Calculated properties

- gaseous Ni(CH2CHCH2)Cp, 10 Pa in 100 Pa of N2: unimolecular rate theory on r²SCAN-D4//PBE0-D3(BJ) (remark: the same calculation in ωB97M-V missed its lab check on main-group rates; the fastest channel needs a change of spin, so may be far slower) log10 of an upper bound on the total one-step unimolecular decomposition rate in s⁻¹ (100 °C) -20.3, log10 of an upper bound on the total one-step unimolecular decomposition rate in s⁻¹ (200 °C) -11.7, log10 of an upper bound on the total one-step unimolecular decomposition rate in s⁻¹ (300 °C) -6.1, log10 of an upper bound on the total one-step unimolecular decomposition rate in s⁻¹ (400 °C) -2.2
- gaseous Ru(PF3)5, 10 Pa in 100 Pa of N2: unimolecular rate theory on CCSD(T)//PBE0-D3(BJ) (remark: the same calculation in ωB97M-V missed its lab check on main-group rates) log10 of an upper bound on the total one-step unimolecular decomposition rate in s⁻¹ (200 °C) 0.0